Simulation summary

Y2CuAu (Fm-3m)
functional: r2SCAN meta-GGA
mean atomic volume: 22.0 Å3/atom

TaPtAl (F-43m)
functional: DD-r2SCANH
theoretical Eg (direct): 1.012 eV

monoclinic In2RbCsI6 (Cm, No. 8)
functional: DFT (PBEsol)
mean radius of the first coordination shell around the iodine site: 2.787 Å

Ag2SnGeBr6 (R3), -4.5% uniaxial strain along [0001], other dimensions held
functional: DD-r2SCANH
theoretical Eg: 4.18 eV